Simulation summary

Task: estimate the r²SCAN+rVV10 result for perovskite CaTiO3 with 2 Ca replaced by Sr and 2 Ti by Hf in a supercell of 8 formula units (one quasi-random supercell, relaxed to zero stress, SG Cc) (remark: not checked against measurements).
Answer: average length of the bonds to hafnium 2.055 angstrom, length of the shortest bond to any hafnium atom 2.014 angstrom, effective coordination number (ECN) of hafnium 6, maximum Hf displacement from the ideal position 0.07 angstrom and maximum O displacement from the ideal position 0.56 angstrom